Calculated properties

Ir(Me-amd)(CO)2·SiH2Cl2 reactant complex preceding gas-phase oxidative addition to give IrH(Me-amd)(SiHCl2)(CO)2, singlet; Me-amd: N,N'-dimethylacetamidinate
functional: ωB97X-D3(BJ)
Si-H distance (bond that the reaction breaks): 1.47 Å
Si-H Mayer bond order (bond that the reaction breaks): 0.93
Ir-Si distance (bond that the reaction forms): 3.63 Å
Ir-Si Mayer bond order (bond that the reaction forms): 0.04
Ir-H distance (bond that the reaction forms): 3.02 Å
Ir-H Mayer bond order (bond that the reaction forms): 0.00

intermediate in the aqueous cleavage of the Si-H bond of SiH2(GeH3)-H (a cluster model of SiGe) by water (helped by NH3), 3 further explicit waters, etchant at 1 mol/L, associative path; at this point: adduct
functional: B3LYP-D4/C-PCM
Si-H distance (bond to the leaving group): 1.486 Å
Si-O distance (new bond): 1.835 Å
angle between the new bond and the bond to the leaving group: 89 degrees

the first transition state in the aqueous cleavage of the Si-H bond of Si(CH3)3-H (a cluster model of hydrogen-rich SiC or SiCO) by OH⁻, 3 further explicit waters, etchant at 1 mol/L, associative path; at this point: Si-O forms
functional: B3LYP-D4/C-PCM
Si-H distance (bond to the leaving group): 1.563 Å
magnitude of the imaginary frequency: 142 cm-1
Si-O distance (forming bond): 2.337 Å
angle between the forming bond and the bond to the leaving group: 176 degrees

the first transition state in the aqueous cleavage of the Si-H bond of Si(CH3)3-H (a cluster model of hydrogen-rich SiC or SiCO) by water, 3 further explicit waters, in pure water, direct path with no adduct; at this point: Si-O forms and Si-H breaks
functional: B3LYP-D4/C-PCM
Si-H distance (bond to the leaving group): 2.701 Å
magnitude of the imaginary frequency: 286 cm-1
Si-O distance (forming bond): 1.815 Å
angle between the forming bond and the bond to the leaving group: 175 degrees

gas-phase proton-transfer ligand exchange between SiH3N(CH3)2 and CH3CH2OH forming SiH2(N(CH3)2)(OCH2CH3) + H2
functional: ωB97X-D3(BJ)
Si-H distance (reacting bond in the first reactant): 1.49 Å
Si-H Mayer bond order (reacting bond in the first reactant): 0.95
Hirshfeld charge on the Si in the first reactant: 0.34 e
H-O distance (reacting bond in the second reactant): 0.96 Å
H-O Mayer bond order (reacting bond in the second reactant): 0.98

second intermediate in the aqueous cleavage of the Si-H bond of SiH2(NH2)-H (a cluster model of hydrogen-rich nitride or polysilazane) by F⁻, 3 further explicit waters, etchant at 1 mol/L, associative path; at this point: adduct
functional: B3LYP-D4/C-PCM
Si-H distance (bond to the leaving group): 1.486 Å
Si-F distance (new bond): 1.739 Å
angle between the new bond and the bond to the leaving group: 93 degrees

first transition state in the aqueous oxidation of the Si-H bond of SiH-H on an edge of a ten-atom cage cut from silicon and capped with H, as on a (100) face (a cluster model of silicon) by ClO⁻, 3 further explicit waters, etchant at 1 mol/L, multistep oxidation; at this point: Si-O forms
functional: B3LYP-D4/C-PCM
Si-H distance (bond to the leaving group): 1.486 Å
magnitude of the imaginary frequency: 91 cm-1
Si-O distance (forming bond): 2.277 Å
angle between the forming bond and the bond to the leaving group: 82 degrees

the product complex of the gas-phase silylation MoH2Cp2 + Si2Cl6 → MoH(SiCl3)Cp2 + SiHCl3, singlet
functional: ωB97X-D3(BJ)
Si-H distance (bond that the reaction forms): 1.46 Å
Si-H Mayer bond order (bond that the reaction forms): 0.94

transition state for the gas-phase abstraction reaction SiH3N(CH3)2 + CF3 → SiH2N(CH3)2 + CHF3, on the doublet surface
functional: ωB97X-D3(BJ)
Si-H distance (breaking bond): 1.61 Å
Si-H Mayer bond order (breaking bond): 0.67
C-H distance (forming bond): 1.63 Å
C-H Mayer bond order (forming bond): 0.30

intermediate in the aqueous cleavage of the Si-H bond of Si(OH)-H on an edge of a ten-atom cage cut from silicon and capped with H, as on a (100) face (a cluster model of silicon) by OH⁻ with N(CH3)4⁺, 3 further explicit waters, etchant at 1 mol/L, its parts already together, associative path; at this point: adduct
functional: B3LYP-D4/C-PCM
Si-H distance (bond to the leaving group): 1.500 Å

second transition state in the aqueous cleavage of the Si-H bond of Si(OH)3-H by NH2O⁻, 3 further explicit waters, etchant at 1 mol/L, associative path; at this point: Si-H breaks
functional: B3LYP-D4/C-PCM
Si-H distance (bond to the leaving group): 2.258 Å
magnitude of the imaginary frequency: 386 cm-1

reactant complex of the gas-phase ligand exchange AlH(CH3)2 + Si(CH3)3(N(CH3)2) → Al(N(CH3)2)(CH3)2 + SiH(CH3)3, total electron spin 0
functional: ωB97X-D3(BJ)
Si-H distance (bond that the reaction forms): 3.15 Å
Si-H Mayer bond order (bond that the reaction forms): 0.03

the second transition state in the aqueous oxidation of the Si-H bond of SiH2(GeH3)-H (a cluster model of SiGe) by ClO⁻, 3 further explicit waters, etchant at 1 mol/L, multistep oxidation; at this point: H-O forms, Si-H breaks and O-Cl breaks
functional: B3LYP-D4/C-PCM
Si-H distance (bond to the leaving group): 1.567 Å
magnitude of the imaginary frequency: 465 cm-1

the second transition state in the aqueous oxidation of the Si-H bond of SiH(SiH3)(OH)-H (a cluster model of silicon) by H2O2, 3 further explicit waters, etchant at 1 mol/L, multistep oxidation; at this point: H-O forms, Si-H breaks, O-O breaks and H transfer
functional: B3LYP-D4/C-PCM
Si-H distance (bond to the leaving group): 1.608 Å
magnitude of the imaginary frequency: 587 cm-1